| Formula | Space group | Functional | Result |
|---|---|---|---|
| Ni6GaSn | P-6m2 | r2SCAN meta-GGA | occupation n_3d per Ni atom 8.9; EF-referenced center of mass of the occupied Ni 3d partial DOS -1.90 eV; occupation n_4s per Ga atom 1.3; EF-referenced center of mass of the occupied Ga 4s partial DOS -7.37 eV; occupation n_4p per Ga atom 2.6; EF-referenced center of mass of the occupied Ga 4p partial DOS -4.04 eV |
| Zn3Ga3Al2 | P-1 | r2SCAN meta-GGA | occupation n_3p per Al atom 2.3; EF-referenced center of mass of the occupied Al 3p partial DOS -4.87 eV |
| Zr2BiAs | R3m | r2SCAN meta-GGA | occupation n_4d per Zr atom 3.1; EF-referenced center of mass of the occupied Zr 4d partial DOS -2.62 eV; occupation n_6s per Bi atom 1.6; EF-referenced center of mass of the occupied Bi 6s partial DOS -11.29 eV; occupation n_6p per Bi atom 3.6; EF-referenced center of mass of the occupied Bi 6p partial DOS -2.88 eV |
| BaHgCr2O8 | R-3 | r2SCAN meta-GGA | occupation n_2p per O atom 4.8; occupied O 2p band center relative to the valence band maximum -2.27 eV |
| Sr2AgSn3 | Pmm2 | r2SCAN meta-GGA | occupation n_4d per Ag atom 9.8; EF-referenced center of mass of the occupied Ag 4d partial DOS -5.15 eV; occupation n_5s per Sn atom 1.5; EF-referenced center of mass of the occupied Sn 5s partial DOS -7.58 eV; occupation n_5p per Sn atom 3.4; EF-referenced center of mass of the occupied Sn 5p partial DOS -2.33 eV |
| CuSeO3 | Pbca | r2SCAN+U | occupation n_3d per Cu atom 9.2; occupied Cu 3d band center relative to the valence band maximum -3.33 eV; occupation n_4p per Se atom 2.1; occupied Se 4p band center relative to the valence band maximum -4.94 eV; occupation n_2p per O atom 5.0; occupied O 2p band center relative to the valence band maximum -3.06 eV |
| Ti2W4Al3C3 | C2/c | r2SCAN meta-GGA | occupation n_2p per C atom 3.2; EF-referenced center of mass of the occupied C 2p partial DOS -5.61 eV |
| Fe3Se4 | P-1 | r2SCAN meta-GGA | occupation n_3d per Fe atom 6.5; EF-referenced center of mass of the occupied Fe 3d partial DOS -3.54 eV; occupation n_4p per Se atom 4.6; EF-referenced center of mass of the occupied Se 4p partial DOS -3.56 eV |
| SrMgZn2Al2 | P-3m1 | r2SCAN meta-GGA | occupation n_3d per Zn atom 10; EF-referenced center of mass of the occupied Zn 3d partial DOS -7.65 eV; occupation n_3p per Al atom 3.3; EF-referenced center of mass of the occupied Al 3p partial DOS -2.46 eV |
| C14H15NO2S2 | P21 | r2SCAN+rVV10 | occupation n_2p per C atom 3.0; occupied C 2p band center relative to the valence band maximum -4.62 eV; occupation n_1s per H atom 0.7; occupied H 1s band center relative to the valence band maximum -5.57 eV; occupation n_2p per O atom 4.8; occupied O 2p band center relative to the valence band maximum -3.26 eV |
| Ta2ZnGa2Al3 | P-4m2 | r2SCAN meta-GGA | occupation n_5d per Ta atom 4.5; EF-referenced center of mass of the occupied Ta 5d partial DOS -2.28 eV; occupation n_3d per Zn atom 9.9; EF-referenced center of mass of the occupied Zn 3d partial DOS -7.59 eV; occupation n_4s per Ga atom 1.0; EF-referenced center of mass of the occupied Ga 4s partial DOS -7.15 eV |
| Ba2BiPaS6 | C2/m | r2SCAN+rVV10 | occupation n_5f per Pa atom 1.7; occupied Pa 5f band center relative to the valence band maximum -1.11 eV; occupation n_3p per S atom 4.8; occupied S 3p band center relative to the valence band maximum -1.62 eV |
| Tl2MnTe3O12 | R-3m | r2SCAN meta-GGA | occupation n_5s per Te atom 0.7; occupied Te 5s band center relative to the valence band maximum -10.07 eV; occupation n_5p per Te atom 1.3; occupied Te 5p band center relative to the valence band maximum -5.99 eV; occupation n_2p per O atom 5.0; occupied O 2p band center relative to the valence band maximum -2.69 eV |
| V2Pd5Pt5 | C2/m | r2SCAN meta-GGA | occupation n_3d per V atom 3.7; EF-referenced center of mass of the occupied V 3d partial DOS -2.34 eV; occupation n_4d per Pd atom 9.3; EF-referenced center of mass of the occupied Pd 4d partial DOS -3.06 eV; occupation n_5d per Pt atom 8.9; EF-referenced center of mass of the occupied Pt 5d partial DOS -3.56 eV |
| Hf3Ir2CuAl3 | P-62m | r2SCAN meta-GGA | occupation n_5d per Hf atom 3.0; EF-referenced center of mass of the occupied Hf 5d partial DOS -3.07 eV; occupation n_5d per Ir atom 8.0; EF-referenced center of mass of the occupied Ir 5d partial DOS -3.42 eV; occupation n_3d per Cu atom 9.7; EF-referenced center of mass of the occupied Cu 3d partial DOS -4.25 eV |
| K2Pu2HfSe6 | C2/m | r2SCAN+rVV10 | occupation n_3p per K atom 6.0; occupied K 3p band center relative to the valence band maximum -14.10 eV; occupation n_6d per Pu atom 2.0; occupation n_5f per Pu atom 5.3; occupied Pu 5f band center relative to the valence band maximum -0.60 eV; occupation n_5d per Hf atom 2.5 |
| Ni5Zn2Ga | I4/mmm | r2SCAN meta-GGA | occupation n_4p per Ga atom 2.7; EF-referenced center of mass of the occupied Ga 4p partial DOS -4.26 eV |
| Ag6InGa5 | C2/m | r2SCAN meta-GGA | occupation n_4d per Ag atom 9.8; EF-referenced center of mass of the occupied Ag 4d partial DOS -5.26 eV; occupation n_5s per In atom 1.2; EF-referenced center of mass of the occupied In 5s partial DOS -5.72 eV; occupation n_5p per In atom 2.2; EF-referenced center of mass of the occupied In 5p partial DOS -4.00 eV |
| ZrMnFe | Pm | r2SCAN meta-GGA | occupation n_4d per Zr atom 3.2; EF-referenced center of mass of the occupied Zr 4d partial DOS -1.93 eV; occupation n_3d per Mn atom 5.7; EF-referenced center of mass of the occupied Mn 3d partial DOS -2.61 eV; occupation n_3d per Fe atom 6.8; EF-referenced center of mass of the occupied Fe 3d partial DOS -2.23 eV |
| La2Cu5Si3 | Ibam | r2SCAN meta-GGA | occupation n_5d per La atom 2.4; EF-referenced center of mass of the occupied La 5d partial DOS -2.55 eV; occupation n_4f per La atom 0.2; EF-referenced center of mass of the occupied La 4f partial DOS -1.99 eV; occupation n_3d per Cu atom 9.7; EF-referenced center of mass of the occupied Cu 3d partial DOS -3.28 eV |
| ordered Hf0.5Zr0.5PdAuIn | P-4m2 | r2SCAN meta-GGA | occupation n_5d per Hf atom 3.0; EF-referenced center of mass of the occupied Hf 5d partial DOS -2.95 eV; occupation n_4d per Zr atom 3.0; EF-referenced center of mass of the occupied Zr 4d partial DOS -2.59 eV; occupation n_4d per Pd atom 9.3; EF-referenced center of mass of the occupied Pd 4d partial DOS -3.29 eV |
| UCl3·6H2O | P2/c | r2SCAN+rVV10 | occupation n_6d per U atom 1.1; occupied U 6d band center relative to the valence band maximum -7.04 eV; occupation n_5f per U atom 3.2; occupied U 5f band center relative to the valence band maximum -0.04 eV; occupation n_2p per O atom 4.9; occupied O 2p band center relative to the valence band maximum -7.89 eV |
| LaPaS3 | Pnma | r2SCAN meta-GGA | occupation n_3p per S atom 4.5; EF-referenced center of mass of the occupied S 3p partial DOS -4.13 eV |
| Tl2TcF6 | P-3m1 | r2SCAN meta-GGA | occupation n_6s per Tl atom 1.9; occupied Tl 6s band center relative to the valence band maximum -2.65 eV; occupation n_6p per Tl atom 0.4; occupied Tl 6p band center relative to the valence band maximum -4.40 eV; occupation n_4d per Tc atom 4.5; occupied Tc 4d band center relative to the valence band maximum -3.23 eV |